[HSE] alpha-quartz SiO₂, (B_Si + B_Si) complex, charge -1, spin 1/2, about C1 symmetry, nucleus: Si with 4 O at 1.59 to 1.63 Å, 3.42 Å from the atom with the most spin (remark: the isotropic part lacks core polarization): ²⁹Si A-tensor principal component of least magnitude = 1.86 MHz, ²⁹Si hyperfine parameter A2 (principal values ordered by magnitude) = 2.77 MHz, largest-magnitude principal component of A(²⁹Si) = 3.21 MHz